Computed values

orthorhombic SBT in Cmc2_1, Gd_Sr center | DD-RSH-CAM | nearest-neighbour distance dNN of Gd (neighbour: O), charge +1: 2.39 Å | Δr(Gd) from the lattice site, q = +1: 0.14 Å